DFT results

According to r²SCAN+U, Ba<sub>2</sub>CoO<sub>6</sub>Ru in C2/m, No. 12 has an electron mass (along b) of 15 m_e.